Computed values

rev-vdW-DF2 gives the band of the symmetric N-C stretch of CH3 bonded to N (mixed with the rock of CH3 bonded to N; 2 modes per cell) at the reacting site after the step O-H* + HfCp(NMe2)3 → O-Hf(C5H5)(NMe2)2* + HNMe2 on hydroxylated (101) face of α-cristobalite SiO$_2$ with 4.9 OH nm⁻² present as single silanols (lateral cell size 1.6 nm²) (remark: not checked against measurements; the product may have lower forms) an integrated IR absorption intensity per cell, polarised along the surface normal of 27 km/mol.